First-principles data

- ordered GaSb0.25As0.75 (P-43m): r²SCAN+rVV10 cell volume per atom 24 Å^3/atom
- Bi2In2Te5 (P-3m1): r²SCAN+rVV10 cell volume per atom 33 Å^3/atom
- SrNiIn4 (Cmcm): r2SCAN cell volume per atom 23 Å^3/atom
- V8O (C2/m): r²SCAN+rVV10 cell volume per atom 12 Å^3/atom
- ThRh2In2 (Cmc2_1): rev-vdW-DF2 cell volume per atom 21 Å^3/atom
- Ti2Bi (I4/mmm): PBEsol cell volume per atom 20 Å^3/atom
- ZnTi2VN2 (P6_3/mmc): r2SCAN cell volume per atom 12 Å^3/atom
- Ti2VMo2 (I4/mmm): r2SCAN cell volume per atom 16 Å^3/atom